Formula & Space group & Case & Functional & Remark & Result \\
\hline
cubic Mo (molybdenum) & Im-3m & V_Mo-W_Mo associate, in the lowest form on its migration path & RPBE & a rival form or path lies close; the same calculation in PBEsol missed its lab check & algebraically smallest eigenvalue of Pij, the elastic dipole tensor (positive if the crystal expands) -8.2 eV; median of the three elastic dipole tensor eigenvalues (positive when the crystal tends to expand) -8.2 eV; highest principal component of the elastic dipole tensor, P_max (positive for expansion of the host) -8.1 eV \\
orthorhombic HfO2(100) on amorphous SiO2 & - & O atom (bonded to 2 Si at 1.64 to 1.65 Å with an angle of 127°; 6.2 Å into the amorphous SiO2 from the interface) in a stack & HSE06 hybrid DFT & one small model of the interface & IAO-derived net atomic charge q(O) in the ground state -0.91 e \\
loss of one H atom from adsorbed SiH3CH2CHCH2 to the Ni/Si-terminated NiSi(111) surface, leaving SiH2CH2CHCH2* and H* & - & - & rev-vdW-DF2 & this method missed its lab check & forward barrier Ea,fwd, referenced to the adsorbed reactant 0.19 eV; TS energy vs. gas-phase reactant -1.54 eV \\
HCl-induced splitting of Sc(OH)2(H2O)-OSc(OH)2(H2O) (Sc2O3 model cluster) at its Sc–O bond under aqueous conditions & - & 3 further explicit waters, etchant at 1 mol/L, its parts already together, a path on which the metal first binds the new group & B3LYP-D4/C-PCM & this method missed its lab check; the metal has fewer neighbors than in many solids, so may react far more easily than its film; the metal may hold too few waters; ωB97M-V's barriers on metals are below measured ones; forms with a further bridge, which can be much lower, were left out & free energy rise between the two structures that determine the ωB97M-V barrier (25 °C) 54.9 kJ mol⁻¹ \\